First-principles data

At the GW (G₀W₀@r2SCAN) level, RhBO3 (space group R-3c) shows a computed band gap of 2.78 eV.

At the r²SCAN level, NaCdF3 (space group R-3) shows a computed band gap of 4.12 eV.

According to DD-r2SCANH with spin-orbit coupling, YBr3 (space group R-3) has a computed band gap of 6.24 eV.

At the DD-r2SCANH with spin-orbit coupling level, SrPbI4 (space group P2/c) shows a computed band gap of 3.33 eV.

According to HSE06, TlCa2SbTe4 (space group Cmmm) has a computed band gap of 0.73 eV.

At the HSE06 level, LuCl3 (space group P63/mmc) shows a computed band gap of 4.80 eV.

According to r²SCAN, La9Pt7 (space group R-3) has a computed band gap of 0.00 eV.

At the r²SCAN level, Th2PON (space group Amm2) shows a computed band gap of 1.05 eV.